DFT results

At the r2SCAN+SOC level, the (10-10) surface of Sc3AsS2 (space group P-3m1) (12.9 Å film) shows a surface energy γ of 1.28 J m⁻². According to HSEsol, a (100)-oriented tetragonal Hg1 Mg2 Se4 Zn1 surface (space group I-42m, no. 121) (8.9 Å thick) has a computed direct gap Eg,dir of 1.890 eV. According to r2SCAN, a (100)-oriented tetragonal Bi3 La1 surface (space group I4/mmm, no. 139) (9.4 Å thick) has a WF of 3.69 eV. At the r2SCAN level, the neutral point defect P_Ru in orthorhombic P1 Ru1 Ta1 (space group Pnma, no. 62) (supercell of 24 atoms) shows an average DOS within approximately ±0.4 eV of the Fermi level of 0.421 states/eV per atom. At the r2SCAN level, tetragonal Nb1 Pd7 (space group I4/mmm, no. 139) shows an average DOS within approximately ±0.2 eV of the Fermi level of 0.461 states/eV per atom. According to PBEsol+SOC, a neutral Sn vacancy in HfSnO4 (space group I-4m2) (30-atom cell) has a total magnetic moment per cell of 3.994 μB, a largest on-site spin moment of 0.572 μB and a maximum magnitude of the site-projected orbital moment of 0.007 μB. At the r2SCAN level, the point defect Al_Hg in monoclinic Ag2 Hg1 Se2 Si1 Te2 (space group C2, no. 5) (1/4 substitution) shows a computed ε(lowest unoccupied) − ε(highest occupied) of 0.000 eV and a computed largest spacing between adjacent energy levels near the Fermi level of 0.241 eV. At the r2SCAN-L level, the neutral point defect v_Nb (site 1 of 2) in monoclinic C8 Nb3 Ta1 Ti4 (space group C2/m, no. 12) (supercell of 48 atoms) shows an average DOS within approximately ±0.4 eV of the Fermi level of 0.249 states/eV per atom. At the mBEEF level, a (001)-oriented orthorhombic Ba2 Bi2 Sn1 surface (space group Immm, no. 71) (15.3 Å thick) shows a WF of 1.62 eV. According to HSEsol, KScRu2O6 (space group Imm2) has a computed energy band gap of 0.00 eV. At the AM05 level, orthorhombic Co6 Ni1 Pd1 (space group Pmm2, no. 25) shows a net magnetic moment μ of 1.32 μB per atom. At the PBEsol level, a (110)-oriented tetragonal Ag1 Cu1 Hf2 surface (space group P4mm, no. 99) (11.7 Å thick) shows a surface energy γ of 1.87 J m⁻². According to PBEsol, tetragonal Ge2 Nb1 Sb2 Ta1 (space group P4mm, no. 99) has a cell volume per atom of 18.6 Å³ per atom. At the HSEsol level, a (100)-oriented tetragonal Al2 Mg1 Zn2 surface (space group I4/mmm, no. 139) (11.6 Å thick) (remark: doubtful) shows an average DOS within approximately ±0.2 eV of the Fermi level of 0.332 states/eV per atom. At the r2SCAN level, the neutral point defect Si_Ge (site 4 of 7) in rhombohedral Ge7 Si6 Sn3 (space group R3m, no. 160) (supercell of 48 atoms) shows an average nearest-neighbor outward relaxation at the defect site of -0.042 angstrom and a largest displacement of a host atom of 0.043 angstrom. At the r2SCAN level, tetragonal Al2 Nb1 Ti1 (space group I-4m2, no. 119) shows an average DOS within approximately ±0.4 eV of the Fermi level of 0.605 states/eV per atom. According to r2SCAN, a (10-10)-oriented hexagonal Ge2 Pd6 Sb1 surface (space group P-62m, no. 189) (18.5 Å thick) has an average DOS within approximately ±0.2 eV of the Fermi level of 0.211 states/eV per atom. According to vdW-DF-cx, cubic Ca1 Pt1 Si1 (space group P2_13, no. 198) has an average DOS within approximately ±0.4 eV of the Fermi level of 0.320 states/eV per atom. At the r2SCAN level, the (0001) surface of D019 Ti3Sn (space group P63/mmc) (9.4 Å film) shows a mean nearest-neighbour (NN) spacing of 2.813 angstrom, a film thickness (nucleus to nucleus) of 7.671 angstrom and a shortest interatomic distance d_min of 2.776 angstrom. According to PBEsol+SOC, a (100)-oriented monoclinic Co4 Ni1 surface (space group C2/m, no. 12) (10.6 Å thick) has a WF of 4.63 eV. According to r2SCAN+SOC, a (010)-oriented orthorhombic B2 Ir2 Y1 surface (space group Fddd, no. 70) (6.9 Å thick) has an average DOS within approximately ±0.2 eV of the Fermi level of 0.432 states/eV per atom. According to PBEsol, Cu3Au-type ZrPt3 has an average DOS within approximately ±0.4 eV of the Fermi level of 0.289 states/eV per atom. At the PET-OMat-S (machine-learned potential) level, orthorhombic Co6 Nb1 Ni6 Ta1 W2 (space group Imm2, no. 44) shows a heat of formation of -0.17 eV atom⁻¹. According to HISS, the neutral point defect Va_I in trigonal I6 Mg2 V1 (space group P-31m, no. 162) (supercell of 27 atoms) (remark: doubtful) has a computed largest spacing between adjacent energy levels near the Fermi level of 2.443 eV.